Formula  Symmetry  Case  Method  Remark  Result
L12 CrPt3  -  substitutional In on the Cr site (InCr), 1-in-8 replacement  r2SCAN  -  lattice parameter a 3.912 angstrom; average distance from the dopant site to its 12 nearest neighbors 2.816 angstrom; change in average atomic volume 1.363 %
CaPdZn2Ge  No. 44  (100) facet, 6.2 Å thick film  r2SCAN  doubtful: the cell's symmetry or starting geometry may have kept it from a lower structure  specific surface energy 1.04 J/m2
V3WMo4  P4/mmm  neutral V vacancy (site 2 of 3), 32-atom cell, from the pure elements  r2SCAN+SOC  -  E_form 4.10 eV
CoPdNi4  C2/m  -  HSE06  -  net magnetic moment μ 0.97 μ_B/atom